Simulation summary

BaSbTe3 (space group P21/c); DFT (r2SCAN); E_f -0.9 eV atom⁻¹
Ga2 Pd1 Se4 (space group P42/mnm, tetragonal); r2SCAN+rVV10; E_f -0.6 eV atom⁻¹